{"compound": "GaP", "space_group": "F-43m", "system": "interstitial Cu at the P core of the Lomer edge dislocation, Burgers vector 1/2⟨110⟩, line along ⟨110⟩, glide plane (001), core structure: 5/7 ring, one defect per 15.4 Å of line", "method": "r2SCAN meta-GGA", "remark": "not checked against measurements; the crystal between the cell's cores is strongly sheared", "(+1/0) transition level above the bulk valence band maximum for the defect in bulk material [eV]": 1.69, "(0/-1) transition level above the bulk valence band maximum for the defect in bulk material [eV]": 1.70}
{"compound": "gallium(III) arsenide", "space_group": "F-43m, cubic", "system": "Si_Ga at the Ga core of the Frank partial bounding an intrinsic stacking fault, Burgers vector b = 1/3⟨111⟩, dislocation line ∥ ⟨110⟩, stacking fault plane (111), most stable core found, defect spacing along the line 16.0 Å", "method": "r2SCAN meta-GGA", "remark": "not checked against measurements; includes the potential of a charged line, which depends on the cell", "charge transition level ε(+1/-1) at the dislocation core, relative to the bulk VBM [eV]": 0.65}
{"compound": "silicon", "space_group": "Fd-3m, cubic", "system": "substitutional Ta on the Si site at a perfect screw dislocation, Burgers vector 1/2⟨110⟩, line along ⟨110⟩, core structure: glide set, reconstructed with a double period, one defect per 15.4 Å of line", "method": "r2SCAN meta-GGA", "remark": "not checked against measurements", "charge transition level ε(0/-1) at the dislocation core, relative to the bulk VBM [eV]": 0.52, "(+1/0) transition level above the bulk valence band maximum for the defect in bulk material [eV]": 0.15, "(0/-1) transition level above the bulk valence band maximum for the defect in bulk material [eV]": 0.51}
{"compound": "silicon carbide", "space_group": "F-43m, cubic", "system": "Fe_Si at the C core of the 90° Shockley partial dislocation, Burgers vector 1/6⟨112⟩, line along ⟨110⟩, glide plane (111), core structure: glide set, with the double-period reconstruction, one defect per 12.3 Å of line", "method": "r2SCAN meta-GGA", "remark": "not checked against measurements", "charge transition level ε(0/-1) at the dislocation core, relative to the bulk VBM [eV]": 1.39, "(+1/0) transition level above the bulk valence band maximum for the defect in bulk material [eV]": 0.65, "(0/-1) transition level above the bulk valence band maximum for the defect in bulk material [eV]": 0.93}
{"compound": "indium(III) phosphide", "space_group": "F-43m, cubic", "system": "phosphorus vacancy in the core of the 90° P-core Shockley partial, Burgers vector 1/6⟨112⟩, line along ⟨110⟩, glide plane (111), core structure: glide set, with the double-period reconstruction, one defect per 16.7 Å of line", "method": "HSE06 on r2SCAN geometries", "remark": "not checked against measurements; includes the potential of a charged line, which depends on the cell; a neighbour fills the vacancy at the core or in the bulk", "charge transition level ε(-1/-2) at the dislocation core, relative to the bulk VBM [eV]": 1.28}
{"compound": "aluminum arsenide", "space_group": "F-43m, cubic", "system": "copper interstitial at the As-core 90-degree Shockley partial, Burgers vector 1/6⟨112⟩, line along ⟨110⟩, glide plane (111), core structure: glide set, with the double-period reconstruction, one defect per 16.1 Å of line", "method": "r2SCAN meta-GGA", "remark": "not checked against measurements", "(+1/-1) transition level above the bulk valence band maximum for the defect in bulk material [eV]": 1.80}
{"compound": "zinc(II) selenide", "space_group": "F-43m, cubic", "system": "substitutional Cu on the Zn site at a perfect screw dislocation, Burgers vector 1/2⟨110⟩, line along ⟨110⟩, lowest-energy core found, one defect per 16.0 Å of dislocation line", "method": "r2SCAN meta-GGA", "remark": "not checked against measurements", "charge transition level ε(0/-1) at the dislocation core, relative to the bulk VBM [eV]": 0.66, "(0/-1) transition level above the bulk valence band maximum for the defect in bulk material [eV]": 0.48}
{"compound": "AlN", "space_group": "P63mc", "system": "Ge on Al's site at the threading screw (c-type) dislocation, Burgers vector [0001], line along [0001], lowest core structure found, one defect per 10.0 Å of line", "method": "r2SCAN meta-GGA", "remark": "not checked against measurements", "charge transition level ε(+1/-1) at the dislocation core, relative to the bulk VBM [eV]": 2.27, "(+1/-1) transition level above the bulk valence band maximum for the defect in bulk material [eV]": 4.15}